According to r²SCAN on HSE06 geometries, a defect pair of a substitutional N impurity at the O site and an Al vacancy defect in corundum (Al2O3) (charge -3, spin 1/2, about C1 symmetry, nucleus: Al with 5 O at 1.85 to 2.00 Å and 1 N at 1.89 Å, 1.89 Å from the atom with the most spin) has a ²⁷Al nuclear quadrupole coupling constant (NQCC) of -6.00 MHz and an atomic spin population (Voronoi partitioning) of -0.003 electrons.